1. slab model of the orthorhombic Pca21 Hf0.5Zr0.5O2 (100) surface (free-standing, 6 cation layers), polarization along c, layer-ordered Hf/Zr, 1×2 surface cell, clean faces, 2 Dy on Hf sites and 1 O vacancy per 51 Å², dopants in the surface cation layer on the side whose vacuum level was lower in the undoped film: LDA on r2SCAN+rVV10 geometries (remark: not checked against measurements; the doped film is only metastable) ΔE_sol per Dy, C-type Dy2O3 → m-HfO2 -0.077 eV per Dy, Δ(ΔE_vac) on doping (higher minus lower vacuum-level face of the undoped film) 0.92 eV